Computed values

According to r2SCAN meta-GGA, the (101) surface of HfZr4C5 (space group I4/mmm) (ending in Zr over C, Zr, C, Zr, C and Zr) has a work function Φ of 3.41 eV. At the r2SCAN meta-GGA level, the (1 0 0) CaNi5Ge3 surface (space group P4/mbm) (Ge termination above Ca2Ni4) shows a work function Φ of 3.77 eV. According to r2SCAN meta-GGA, the (1 0 0) Ca8Ga2Al surface (space group C2/m) (a half-occupied layer of Ca termination above Ca and Al) has a work function Φ of 2.65 eV. According to r2SCAN meta-GGA, the (110) surface of Ti5NbSb2 (space group P-4m2) (ending in 2 Sb over 2 Ti) has a work function Φ of 4.52 eV. According to r2SCAN+rVV10, the (0 1 1) Ba2PdS3 surface (space group Immm) (a half-occupied layer of S termination above Pd) has a work function Φ of 5.28 eV. At the r2SCAN meta-GGA level, the (101) surface of BaAgInGe2 (space group I-4m2) (ending in half a plane of Ba over In) shows a work function Φ of 2.86 eV. According to r2SCAN meta-GGA, the (1 0 1) SnMoO4 surface (space group I41md) (a half-occupied layer of O termination above SnO2, O and Mo) has a work function Φ of 4.55 eV. According to r2SCAN meta-GGA, the (0 0 1) GdPd2Ge2 surface (space group I4/mmm) (Gd termination above Ge) has a work function Φ of 2.76 eV. At the r2SCAN meta-GGA level, the (1 1 1) C15 LaRh2 surface (space group Fd-3m) (a half-occupied layer of Rh termination above La) shows a work function Φ of 2.69 eV. According to r2SCAN+rVV10, the (021) surface of Cu2SiTe3 (space group Cc) (ending in half a plane of Te over Cu, Te and Cu) has a work function Φ of 4.84 eV. At the r2SCAN meta-GGA level, the (21-31) surface of B13N2 (space group R-3m) (ending in 2 B over 2 B and B) shows a work function Φ of 4.64 eV. According to r2SCAN meta-GGA, the (1 0 1) BeZnGe2As4 surface (space group I-42m) (a half-occupied layer of As termination above Zn) has a work function Φ of 5.07 eV.